| crystal | symmetry | system | theory | remark | result | measured |
|---|---|---|---|---|---|---|
| CaIn2TiO6 | R3 | - | r²SCAN | - | u_rms,∥c(Ca, 298 K) 0.085 angstrom; rms thermal displacement of Ca atoms normal to the c axis at 298 K 0.076 angstrom; u_rms,∥c(In, 298 K) 0.073 angstrom; rms thermal displacement of In atoms normal to the c axis at 298 K 0.067 angstrom; u_rms,∥c(Ti, 298 K) 0.070 angstrom; rms thermal displacement of Ti atoms normal to the c axis at 298 K 0.067 angstrom | - |
| AlZr3C2 MAX phase | P63/mmc, #194 | hole transport | r²SCAN + spin-orbit coupling | The undoped crystal's own electrons and holes change the coefficient by 10 μV/K or more up to 10²¹ per cm³ at 300 K, up to 10²¹ at 600 K and up to 10²¹ at 900 K, and the second set's often at heavier doping and lower temperature too. Those values hang on the overlap, and on giving electrons and holes the same relaxation time. r2SCAN can close a real gap. HSE06 gives these bands no gap | Seebeck coefficient α for a doping density of 1e+18/cm³ at 600 K 13 uV/K; Seebeck coefficient α for a doping density of 1e+19/cm³ at 600 K 13 uV/K; Seebeck coefficient α for a doping density of 1e+20/cm³ at 600 K 13 uV/K; Seebeck coefficient α for a doping density of 1e+21/cm³ at 600 K 14 uV/K | - |
| orthorhombic Te2SO7 | Pmn21, #31 | hole transport | HSE06 + spin-orbit coupling | - | Seebeck coefficient α for a doping density of 1e+18/cm³ at 600 K 704 uV/K; Seebeck coefficient α for a doping density of 1e+19/cm³ at 600 K 506 uV/K; Seebeck coefficient α for a doping density of 1e+20/cm³ at 600 K 311 uV/K; Seebeck coefficient α for a doping density of 1e+21/cm³ at 600 K 135 uV/K | - |
| BaGaGeH | P3m1 | - | r²SCAN | - | electron Fröhlich parameter αe 0.107; electron polaron binding energy 3.8 meV; polaron-renormalized electron effective mass 0.046 m_0; hole polaron coupling constant (Froehlich alpha) 0.284; polaron binding energy Ep (holes) 10 meV; hole-polaron mass m_pol 0.47 m_0 | - |
| K2Mg5Sn3 | I4/mmm | - | r²SCAN + spin-orbit coupling | The undoped crystal's own electrons and holes change the coefficient by 10 μV/K or more up to 10²¹ per cm³ at 300 K, up to 10²¹ at 600 K and up to 10²¹ at 900 K, and the second set's often at heavier doping and lower temperature too. Those values, of which some even have their sign reversed, hang on the overlap, and on giving electrons and holes the same relaxation time. r2SCAN can close a real gap. HSE06 gives these bands no gap | ni at 300 K 2e+20 cm^-3; ni at 600 K 3.4e+20 cm^-3; ni at 900 K 4.7e+20 cm^-3 | - |
| Al2SiO4F2 | Pnma | at 600 K | r²SCAN | - | upper cut-off frequency enclosing 50% of the integrated spectral thermal conductivity κ(ω) 115 cm⁻¹; upper cut-off frequency enclosing 90% of the integrated spectral thermal conductivity κ(ω) 324 cm⁻¹ | - |
| orthorhombic CdDyCsSe3 | Cmcm, #63 | - | r²SCAN+rVV10 | - | mean on-site interatomic force constant (IFC) for Cs 26 N/m; mean on-site interatomic force constant (IFC) for Dy 104 N/m; mean on-site interatomic force constant (IFC) for Cd 107 N/m; mean on-site interatomic force constant (IFC) for Se 95 N/m | - |
| orthorhombic Al4Ni2ZrSc | Amm2, #38 | - | r²SCAN | - | plasma frequency 3.3 eV; vF,rms 0.51 ×10⁶ m/s; spin-summed density of states at the Fermi energy 0.26 per eV per atom; dimensionless electron–phonon coupling (EPC) strength λ 0.17; transport electron-phonon coupling constant 0.19; phonon energy at which the cumulative transport electron-phonon coupling reaches half its total 20 meV | - |
| Y4Al4O11 | P1 | - | r²SCAN | - | electron Fröhlich parameter αe 3.44; electron polaron binding energy 274 meV; polaron-renormalized electron effective mass 5.5 m_0; hole polaron coupling constant (Froehlich alpha) 2.70; polaron binding energy Ep (holes) 211 meV; average longitudinal optical (LO) phonon energy 76 meV | - |
| monoclinic BiSiF7 | P21, #4 | - | r²SCAN | signs depend on the cell's orientation | d14 0.1 pC/N; d16 -5.4 pC/N; d21 1.4 pC/N; d22 -10.2 pC/N; d23 -0.6 pC/N; d25 -4.3 pC/N | - |
| RbAlO2 | Fd-3m | holes | r²SCAN + spin-orbit coupling | - | maximum S²σ/τ at 300 K 36 ×10¹⁰ W/(m K² s); maximum S²σ/τ at 600 K 57 ×10¹⁰ W/(m K² s); maximum S²σ/τ at 900 K 66 ×10¹⁰ W/(m K² s) | - |
| rhombohedral HgAsP | R3m, #160 | - | r²SCAN+rVV10 | - | mean on-site interatomic force constant (IFC) for Hg 11 N/m; mean on-site interatomic force constant (IFC) for As 167 N/m; mean on-site interatomic force constant (IFC) for P 165 N/m | - |
| tetragonal TiCu4Te4 | I-42m, #121 | CB electrons | HSE06 + spin-orbit coupling | - | maximum S²σ/τ at 300 K 11 ×10¹⁰ W/(m K² s); maximum S²σ/τ at 600 K 23 ×10¹⁰ W/(m K² s); maximum S²σ/τ at 900 K 36 ×10¹⁰ W/(m K² s) | - |
| CsCl-type RuSi | - | - | r²SCAN | - | one-dimensional rms displacement of Ru atoms at 0 K 0.031 angstrom; one-dimensional rms displacement of Si atoms at 0 K 0.046 angstrom | - |
| monoclinic TiZrCa2O6 | P21/c, #14 | temperature: 600 K | r²SCAN | - | upper cut-off frequency enclosing 50% of the integrated spectral thermal conductivity κ(ω) 92 cm⁻¹; upper cut-off frequency enclosing 90% of the integrated spectral thermal conductivity κ(ω) 301 cm⁻¹ | - |
| monoclinic TiHfS6 | Pm, #6 | - | HSE06 + spin-orbit coupling | - | undoped thermopower at 900 K with ∇T along the direction of best electrical conduction -161 uV/K; 900 K undoped thermopower along the axis of second-highest σ 474 uV/K; undoped Seebeck coefficient along the third-best conducting direction at 900 K 263 uV/K | - |
| rhombohedral Mo2Ca2Sr3BaO12 | R3m, #160 | - | r²SCAN | - | refractive index for light polarized perpendicular to the c axis 2.082; refractive index nc (E ∥ c) 2.070 | - |
| monoclinic C6H8CoO4 | C2/c, #15 | - | r²SCAN+rVV10 | without LO-TO splitting | ω_max(Γ) 3106 cm⁻¹ | - |
| Ca3Al3TaSi2O14 | P321 | - | r²SCAN | - | E above hull 13 meV per atom; cohesive energy (E_coh) 6.53 eV atom⁻¹; density ρ 4.02 g/cm^3; ΔEf with SOC -3.303 eV atom⁻¹ | density = 4.04 g/cm³ (langasite type, single crystal, 298 K) |
| rock-salt ZrN | Fm-3m | - | r²SCAN | - | one-dimensional rms displacement of Zr atoms at 298 K 0.056 angstrom; one-dimensional rms displacement of N atoms at 298 K 0.063 angstrom | - |
| cubic Co2MgO4 | Fd-3m, #227 | temperature: 600 K | r²SCAN+U | - | frequency below which phonons contribute 50% of κL in 100 nm grains 142 cm⁻¹; frequency below which phonons contribute 90% of κL in 100 nm grains 332 cm⁻¹ | - |
| tetragonal NbTaMnO6 | P42nm, #102 | - | r²SCAN+U | - | E_f -2.91 eV atom⁻¹ | - |
| hexagonal Sn3Pt2IrY3 | P-62m, #189 | - | PBEsol + spin-orbit coupling | - | energy below which phonons contribute half of the electrical resistivity at 77 K 12 meV | - |
| orthorhombic ZnY2BaO5 | Pnma, #62 | - | r²SCAN | - | mean on-site interatomic force constant (IFC) for Ba 95 N/m; mean on-site interatomic force constant (IFC) for Y 240 N/m; mean on-site interatomic force constant (IFC) for Zn 178 N/m; mean on-site interatomic force constant (IFC) for O 145 N/m | - |